Calculated properties

Q: What does DFT (r2SCAN) give for an In atom (with a share of the trapped electrons; neighbours O at 2.12, 2.12, 2.16 and 2.50 Å; nearest metal Zn at 2.69 Å; 1.7 Å from the defect) at an O vacancy holding one H (charge -1; as H on metal; the missing O was bonded to 2 In and 2 Zn; nearest metals In at 1.7 Å, Zn at 1.8 Å, In at 2.1 Å, Zn at 2.3 Å and Ga at 3.4 Å) in amorphous InGaZnO4 of low density (5.24 g/cm³) (remark: a learned potential made the glass; it may ionize in a larger cell; metals trap two of the electrons, and in HSE06 such forms are almost never as stable as charge +1)?
A: The gain of s electrons in the atom's sphere (relative to the same atom without the defect) is 0.13.